DFT results

glassy InGaZnO4, Zn atom (bonded to 4 O; 3.43 Å from the defect) at an O vacancy holding one H (charge +1; as H on metal; the missing O was bonded to 1 In and 3 Zn; nearest metals Zn at 1.8 Å, Zn at 2.0 Å, In at 2.2 Å, Zn at 2.6 Å and Ga at 3.3 Å) by r2SCAN (remark: such values missed their lab check; a learned potential made the glass) → quadrupole coupling C_Q of ⁶⁷Zn 19.4 MHz, field-gradient asymmetry η 0.20
methylated a-SiO2 representing SiOCH, with surface densities of 2.8 nm⁻² for Si-CH3 and 1.4 nm⁻² for OH, inhibitor layer of benzoic acid (bound by PhCOOH + OH* → C7H5O2* + H2O), lateral cell area: 1.45 nm² by ωB97M-V//r2SCAN+rVV10 (remark: r2SCAN+rVV10 missed its lab check on layers' densities and losses; another form might fill its gaps; one patch of a glass that a learned potential made; the slab may have a lower form; this layer may not form) → reaction energy per added molecule (from 0 to 0.7 per nm²) -0.17 eV, reaction energy per added molecule (from 0.7 to 1.4 per nm²) 0.89 eV
gas-phase dissociative electron attachment e⁻ + GaH2(NMe3) → GaH(NMe3) + H⁻ by r2SCAN-D4//ωB97X-D3(BJ) (remark: not checked against measurements) → thermochemical threshold energy at 0 K 1.48 eV
clean (11-20) face of InN, reaction Si (adatom) + In (top layer) → Si (top layer) + In (adatom) (an adatom's exchange into the top layer), 1.40 nm² slab cell by RPBE//r2SCAN+rVV10 (remark: not checked against measurements) → reaction energy -2.32 eV, reaction energy (to the product, at the best site found) -2.97 eV
gas-phase reaction Al2Me6 → 2 AlMe3 by a collision-limit estimate on ωB97M-V//PBE0-D3(BJ) (remark: not checked against measurements) → log10 of an upper bound on the high-pressure rate constant in s⁻¹ (200 °C) 10.1, log10 of an upper bound on the high-pressure rate constant in s⁻¹ (300 °C) 11.6, log10 of an upper bound on the high-pressure rate constant in s⁻¹ (400 °C) 12.6
amorphous Si3N4 with 4.3 F and 4.3 NH per nm², band of the N-H stretch of NH bonded to two Si (3 modes per cell), lateral cell size 1.2 nm² by PBEsol (remark: not checked against measurements; one small patch, and a learned potential made the glass; rough, from few k-points) → infrared intensity (per cell, summed over both in-plane directions) 82 km/mol
an isolated pair of neutral Si and Mn atoms, lowest electronic state found, spin-unrestricted by scalar-relativistic r2SCAN → expectation value of S² (0.45 Å apart) 0.76, expectation value of S² (0.5 Å apart) 0.76, expectation value of S² (0.6 Å apart) 0.76, expectation value of S² (0.7 Å apart) 0.76, expectation value of S² (0.8 Å apart) 0.76, expectation value of S² (0.9 Å apart) 0.76
slab model of the orthorhombic Pca21 HfO2 (001) surface (free-standing, 6 cation layers), polar axis ∥ c, per 1×2 cell of 52 Å²: 2 OH⁻ on the positive face, 2 H⁺ on the negative face, 2 In-for-Hf substitutions, 1 O vacancy, with In in the surface cation layer at the negative end of the polarization by LDA on r2SCAN+rVV10 geometries (remark: not checked against measurements) → solution energy (taking up bixbyite In2O3 and giving off monoclinic HfO2) -0.374 eV per In
Al substituting for one Ru atom in the first layer of the Ru(10-11) surface by r2SCAN+rVV10 on rescaled rev-vdW-DF2 geometries (remark: the same calculation in rev-vdW-DF2 missed its lab check on pure metals) → substitution energy (Al taken from solid Al, Ru returned to solid Ru) -1.84 eV, segregation energy (from the like site 4.4 Å deep, negative if this site is favored) -1.13 eV
(10-10) surface of fluorinated wurtzite-type ZnO, 11.9 F atoms/nm², top Zn atom (originally bonded to 4 F and 1 O) carrying 2 CF3COO (the surface has 2 F fewer), lateral cell area of 1.34 nm² by r2SCAN+rVV10 (remark: the surface is metastable, as it has a lower form) → Bader charge of the Zn atom 1.42 e, total Bader charge of the ligands -1.45 e, outward displacement of the Zn atom 1.55 Å, length of the Zn atom's shortest bond to the surface 1.90 Å, number of the Zn atom's remaining bonds to the surface 2
NiAl (Pm-3m), (111) biaxial tension, equal in-plane strains, zero out-of-plane normal stress by r2SCAN (remark: past the first instability in r2SCAN) → mean in-plane true stress (at 10% biaxial strain) 25.8 GPa, mean in-plane true stress (at 12% biaxial strain) 28.1 GPa, mean in-plane true stress (at 14% biaxial strain) 29.7 GPa, mean in-plane true stress (at 16% biaxial strain) 30.7 GPa, mean in-plane true stress (at 18% biaxial strain) 31.1 GPa, mean in-plane true stress (at 20% biaxial strain) 31.1 GPa
hydroxylated m-HfO2(-111) slab with 2.3 singly coordinated and 2.3 bridge-bonded OH groups per nm² of surface, O atom (bonded to C, and to Hf of the surface; O-C 1.28 Å, O-surface Hf 2.22 Å) of intact adsorbed W(CO)6, areal coverage of 0.76 per square nanometer by PBEsol ΔSCF on r2SCAN+rVV10 geometries (remark: its lab check passed, but had no case like this; a bond of the surface opens) → core-level O 1s binding energy (from the vacuum level of the adsorbate-free surface, calibrated to one measured line) 536.57 eV, core-level O 1s binding-energy shift (relative to the substrate's own line) 1.23 eV
CH3N(CH2)CH2CH(CH3)O on Ni-terminated delta-Ni2Si(100) (axes b < a < c) by RPBE//rev-vdW-DF2 (remark: the same calculation in rev-vdW-DF2 missed its lab check) → formation energy (against CH4(g), NH3(g), H2O(g) and H2(g)) 5.95 eV
free-standing (100) film of 7 cation layers cut from body-centred tetragonal (P42/mnm) AlN, hkl relative to a 5.3 Å × 5.3 Å × 3.1 Å cell, unpassivated by r2SCAN+rVV10 (remark: this method missed its lab check) → change from the bulk in the spacing between cation layers 1 and 2 (counted from the surface, mean of both faces) -5.3 %, change from the bulk in the spacing between cation layers 2 and 3 (counted from the surface, mean of both faces) -1.2 %, change from the bulk in the spacing between cation layers 3 and 4 (counted from the surface, mean of both faces) -0.4 %
surface reaction SiH2_ads → SiH_ads + H_ads on CoSi(100), Co/Si termination by r2SCAN+rVV10//rev-vdW-DF2 (remark: the same calculation in rev-vdW-DF2 missed its lab check; the slab's lower magnetic state isn't used; the top lies below the separated reactants or products) → activation barrier from the adsorbed reactant 0.25 eV
CH3CH2CH3* → CH3CH2CH2* + H* step on the Al-terminated γ-TiAl(110) slab by harmonic transition-state theory on r2SCAN+rVV10//rev-vdW-DF2 (remark: the same calculation in rev-vdW-DF2 missed its lab check on barriers; a lower minimum than the products' lies just after the saddle; the slab's lower magnetic state isn't used) → log10 of the backward rate constant in s⁻¹ (300 °C, per site at unit coverages) 1.7
otherwise clean Si(001)-2×1 with rebonded SB steps, reaction Cl* + H* → HCl(g) (recombinative desorption) at two neighbouring rebonded atoms at a step's foot (Si-Cl and Ge-H), 4.73 nm² cell by r2SCAN+rVV10 (remark: not checked against measurements; a structure isn't fully relaxed; the steps were kept buckled, though a level form with spins is lower in some methods) → reaction energy (to the separated products) 2.62 eV
substitutional Cl at the O site in a-InGaZnO with In:Ga:Zn = 2:1:1, avg. over sites by HISS (remark: a learned potential made the glass; not checked against measurements) → reaction energy of filling the O vacancy (negative if favourable) (from ½Cl2, charge 0 when empty and +1 when filled, Fermi level at the conduction band minimum) -1.61 eV, reaction energy of filling the O vacancy (negative if favourable) (from ½Cl2, charge +2 when empty and +1 when filled, Fermi level at the conduction band minimum) -2.49 eV
reaction Rh(EtCp)* → Rh(cyclo[C(CHCH3)CHCHCHCH])* + H* on Rh(111) precovered with 4.0 N per nm², simulation cell of 1.01 nm² in the surface plane by rev-vdW-DF2 (remark: this method missed its lab check on clean surfaces' barriers; it binds differently on the clean surface) → energy of the transition state less that on the clean surface, both relative to the gas -0.14 eV
amorphous mixed oxide of indium, gallium and zinc in the atomic proportions 3:2:1, O atom (bonded to 3 In; 3.15 Å from the defect) at an O vacancy holding one H (charge +1; as H on metal; the missing O was bonded to 2 In, 1 Ga and 1 Zn; nearest metals Ga at 1.9 Å, Zn at 2.5 Å, In at 2.7 Å, In at 3.1 Å and In at 3.6 Å) by r2SCAN (remark: such values missed their lab check; a learned potential made the glass) → quadrupole coupling C_Q of ¹⁷O 5.50 MHz, field-gradient asymmetry η 0.12
reaction WO(Cp)* → W(Cp)* + O* on W(110) by harmonic transition-state theory on optB88-vdW//rev-vdW-DF2 (remark: the same calculation in rev-vdW-DF2 missed its lab check on barriers; the barrier may be too low, as DFT didn't follow the whole path) → log10 of the forward rate constant in s⁻¹ (200 °C) 4.4, log10 of the forward rate constant in s⁻¹ (300 °C) 5.9, log10 of the forward rate constant in s⁻¹ (400 °C) 7.0, log10 of the backward rate constant in s⁻¹ (300 °C, per site at unit coverages) 4.3
isolated system of one neutral potassium atom and one neutral technetium atom, lowest potential curve found, separated-atom asymptote set to zero by scalar-relativistic CCSD(T) (remark: not checked against measurements; less sure, as one determinant describes the pair poorly) → interaction energy (2.4 Å apart) 0.399 eV, interaction energy (2.6 Å apart) -0.103 eV
CHF3 on the 2×1 reconstructed Si(100) surface terminated by one Cl per dimer atom, coverage 0.85 × 10¹⁴ cm⁻², molecular state by HSE06-D3//r2SCAN+rVV10 (remark: not checked against measurements) → adsorption energy (negative if bound) -0.15 eV
single W-for-Ta substitution 1.2 Å under the terminating Si plane of TaSi2(10-12) by RPBE on rescaled rev-vdW-DF2 geometries (remark: the same calculation in rev-vdW-DF2 missed its lab check on pure metals) → substitution energy (W taken from solid W, Ta returned to solid Ta) 0.56 eV, segregation energy (from the like site 4.2 Å deep, negative if this site is favored) -0.02 eV